DFT results

- MoP2 (molybdenum diphosphide) (P2_1): LAK density of states within about 0.4 eV of the Fermi energy 0.156 states/eV per atom
- CaPdCuGa (R3m), neutral vacancy on the Pd sublattice (VPd), simulation box of 32 atoms: DFT-PBEsol density of states within about 0.4 eV of the Fermi energy 0.455 states/eV per atom
- TmPd2In (Fm-3m): N12 density of states within about 0.4 eV of the Fermi energy 1.814 states/eV per atom, electron spin polarization in an energy window around EF -71.99 %, largest on-site spin moment 1.300 μ_B
- La8AsSe4S3 (R-3m), neutral vacancy on the La sublattice (VLa) (next to 3 S and 3 Se), simulation box of 32 atoms: DFT-PBEsol density of states within about 0.4 eV of the Fermi energy 0.483 states/eV per atom
- Hf4Ti4C5 (R3m), Cl substituting for C (site 3 of 3), 1 in 10: r2SCAN+SOC density of states within about 0.4 eV of the Fermi energy 0.413 states/eV per atom
- Cu3AsSe4 (Pmn21), neutral Se interstitial, 32-atom cell: r2SCAN+D3(BJ)-ATM density of states within about 0.4 eV of the Fermi energy 0.386 states/eV per atom
- Ta3W4N7 (P-6m2), Sn atom occupying a W lattice site (SnW) (site 1 of 2), x_Sn = 8.33%: DFT-r2SCAN density of states within about 0.4 eV of the Fermi energy 0.294 states/eV per atom
- Fe2Co5Ni (I4/mmm): DFT-PBEsol (remark: doubtful: two programs disagree under PBEsol) density of states within about 0.4 eV of the Fermi energy 1.105 states/eV per atom, electron spin polarization in an energy window around EF -39.16 %
- Sr5InAl8 (R-3m): optB86b-vdW density of states within about 0.4 eV of the Fermi energy 0.465 states/eV per atom
- Y2Zr2N3 (P-1), neutral vacancy on the N sublattice (VN) (next to 3 Y and 3 Zr), simulation box of 35 atoms: HISS density of states within about 0.4 eV of the Fermi energy 0.335 states/eV per atom
- RuCoCu2 (P4/mmm): DFT-HSE06 density of states within about 0.4 eV of the Fermi energy 0.449 states/eV per atom, electron spin polarization in an energy window around EF 3.36 %, largest on-site spin moment 2.265 μ_B
- Mg2Ir5B2As (P4/mbm), neutral Mg-on-Ir antisite (14-fold site), 40-atom cell: r2SCAN+SOC density of states within about 0.4 eV of the Fermi energy 0.264 states/eV per atom
- ZrIrP (Pnma): HSE12s density of states within about 0.4 eV of the Fermi energy 0.163 states/eV per atom
- ScNbFeSiGe (Cm): v2-sregTM density of states within about 0.4 eV of the Fermi energy 0.734 states/eV per atom
- Ti2ZrMoSe8, 2D sheet: DFT-PBEsol density of states within about 0.4 eV of the Fermi energy 0.482 states/eV per atom, electron spin polarization in an energy window around EF 4.06 %, largest on-site spin moment 0.486 μ_B
- MnSe (manganese(II) selenide) (P6_3/mmc), (11-20) facet, film thickness 9.4 Å: DFT-r2SCAN (remark: not the ground state) density of states within about 0.4 eV of the Fermi energy 0.480 states/eV per atom, electron spin polarization in an energy window around EF 21.03 %, largest on-site spin moment 4.123 μ_B
- ordered PtS0.75Te1.25 (P3m1), neutral vacancy on the Pt sublattice (VPt) (site 4 of 4), simulation box of 36 atoms: r2SCAN+D3(BJ) density of states within about 0.4 eV of the Fermi energy 0.364 states/eV per atom
- Au4AgIn3Bi2 (P3m1), Mn atom occupying a Bi lattice site (MnBi) (11-fold site), site fraction 1/6: DFT-PBEsol density of states within about 0.4 eV of the Fermi energy 0.408 states/eV per atom, electron spin polarization in an energy window around EF -7.29 %, cell spin magnetic moment 4.241 μ_B, largest on-site spin moment 3.793 μ_B
- Ba3Ga2Al3 (P6_3/mmc), In atom occupying a Ga lattice site (InGa), site fraction 1/8: DFT (LDA) density of states within about 0.4 eV of the Fermi energy 0.493 states/eV per atom
- LaZnSn (P6_3/mmc): DFT-r2SCAN density of states within about 0.4 eV of the Fermi energy 0.221 states/eV per atom
- Sr2Ag3In4Sn (P-4m2), neutral Sn-on-In antisite (site 1 of 3), 30-atom cell: DFT-PBEsol density of states within about 0.4 eV of the Fermi energy 0.391 states/eV per atom
- Ba8Pt3Pd2 (C2/m): r2SCAN+rVV10+SOC density of states within about 0.4 eV of the Fermi energy 0.520 states/eV per atom
- TiMo2AlC2 (P6_3/mmc): DFT-HSE06 density of states within about 0.4 eV of the Fermi energy 0.347 states/eV per atom
- BaRu2BP (I4mm), neutral vacancy on the B sublattice (VB), simulation box of 25 atoms: r2SCAN+SOC density of states within about 0.4 eV of the Fermi energy 0.521 states/eV per atom